First-principles data

According to HSE06, Ir on Si's site in 3C-SiC [F-43m] (net spin 0 μB at charge +1 and 1 μB at charge 0) has a (+/0) thermodynamic transition level above the valence band edge of 1.85 eV and a donor ionization energy (+/0) of 0.38 eV.
At the DD-RSH-CAM level, P_Zn in MgZn₃Se₄ [No. 215] (alloy with ordered site occupancies) shows a (+/0) thermodynamic transition level above the valence band edge of 2.02 eV, a donor ionization energy (+/0) of 1.35 eV, an acceptor ionization energy (0/−) of 2.61 eV and a (0/−) thermodynamic transition level below the conduction band edge of 0.76 eV.
According to DD-r²SCAN, a nearest-neighbor C_O–Zn_Al pair in sapphire (alumina) (energetically preferred configuration in each charge state) (remark: not checked against measurements) has a (2+/+) thermodynamic transition level above the valence band edge of 4.15 eV, a pressure coefficient of ε(+2/+1) − EV of -12 meV/GPa and a pressure coefficient of the energy separation from the (+2/+1) level up to the CBM of 63 meV/GPa.
At the r2SCAN level, Nᵢ in aluminum nitride (net magnetization 1 μB (q = -2), 0 μB (q = -3)) (remark: one charge is never the lowest (negative U); this method missed its lab check) shows a (2−/3−) thermodynamic transition level above the valence band edge of 3.71 eV and a (2−/3−) thermodynamic transition level below the conduction band edge of 1.20 eV.
At the HSE06 level, Os on Ga's site in zinc-blende GaAs [F-43m] (net spin 0 μB at charge +1 and 1 μB at charge 0) shows a (+/0) thermodynamic transition level above the valence band edge of 0.75 eV and a donor ionization energy (+/0) of 0.60 eV.